Computed values

According to r²SCAN+rVV10, Hf and Te on each other's sites in 1T-HfTe2 [P-3m1] (charge: 0) (remark: ends as another defect, in which an exchanged atom lies far from the site that it was given) has an energy required to interchange two atoms on nearby lattice sites of 6.94 eV. According to r²SCAN+rVV10, the (Bi_Te + Te_Bi) defect complex in Bi$_{8}$Te$_{9}$ [No. 166] (charge: 0) has an energy required to interchange two atoms on nearby lattice sites of 0.13 eV. At the r2SCAN meta-GGA level, Al and In on each other's sites in In2AlN3 [Cmc21] (charge: 0) shows an energy required to interchange two atoms on nearby lattice sites of 0.69 eV. At the r2SCAN meta-GGA level, the (Ge_Si + Si_Ge) defect complex in ordered CdGe$_{0.5}$Si$_{0.5}$P$_{2}$ [No. 82] (charge: 0) shows an energy required to interchange two atoms on nearby lattice sites of 0.03 eV. According to r²SCAN+U, Sr and Y on each other's sites in Sr6YMn(BO3)6 [P-1] (charge: 0) has an energy required to interchange two atoms on nearby lattice sites of 0.80 eV. According to r²SCAN+U, Mn and Y on each other's sites in Ba1 Mn2 O5 Y1 [P4/nmm] (charge: 0) has an energy required to interchange two atoms on nearby lattice sites of 2.22 eV. At the r2SCAN meta-GGA level, C and N on each other's sites in Al7C3N3 [P63mc] (charge: 0) shows an energy required to interchange two atoms on nearby lattice sites of -1.68 eV. According to r2SCAN meta-GGA, N and Nb on each other's sites in Nb5N6 [P63/mcm] (charge: 0) (remark: ends as another defect, in which an exchanged atom lies far from the site that it was given) has an energy required to interchange two atoms on nearby lattice sites of 6.19 eV. According to r²SCAN+U, Co and Sr on each other's sites in SrCo2(PO4)2 [P-1] (charge: 0) has an energy required to interchange two atoms on nearby lattice sites of 2.11 eV. According to r²SCAN+rVV10, the (Ge_Te + Te_Ge) defect complex in alpha-GeTe (charge: 0) has an energy required to interchange two atoms on nearby lattice sites of 1.26 eV. According to r2SCAN meta-GGA, the (Al_Ge + Ge_Al) defect complex in Al$_{2}$GeS [No. 122] (charge: 0) has an energy required to interchange two atoms on nearby lattice sites of 2.60 eV. At the r2SCAN meta-GGA level, Ca and Ta on each other's sites in CaTa2O6 [Pnma] (charge: 0) shows an energy required to interchange two atoms on nearby lattice sites of 3.80 eV. According to r2SCAN meta-GGA, the (Hf_Sn + Sn_Hf) defect complex in full-Heusler SnHfCo$_{2}$ (charge: 0) has an energy required to interchange two atoms on nearby lattice sites of 2.53 eV. At the r2SCAN meta-GGA level, the (Ge_Te + Te_Ge) defect complex in BaGeTeO$_{6}$ [No. 188] (charge: 0) shows an energy required to interchange two atoms on nearby lattice sites of 1.28 eV. At the r2SCAN meta-GGA level, the (In_Zr + Zr_In) defect complex in In$_{3}$Zr [No. 139] (charge: 0) shows an energy required to interchange two atoms on nearby lattice sites of 1.76 eV. According to r2SCAN meta-GGA, the (Ge_Zn + Zn_Ge) defect complex in L21 ZnNi$_{2}$Ge (charge: 0) has an energy required to interchange two atoms on nearby lattice sites of 0.18 eV.